First-principles data

[rev-vdW-DF2] orthorhombic V₃Te₂ (space group Fmmm, No. 69) (remark: doubtful: it relaxed to a cell whose proportions differ from the given one's by over 8%): density of states N(E) averaged over approximately EF ± 0.4 eV = 0.732 states/eV per atom